{"formula": "dimagnesium silicide", "sg": "Fm-3m", "case": "[001] axis strained by +3%, remaining dimensions unchanged", "experimental value": "unstrained Mg2Si (antifluorite, Fm-3m): band gap = 0.78 eV (indirect, extrapolated to 0 K, electrical measurements)", "xc": "HSE03", "calculated energy gap [eV]": 0.4}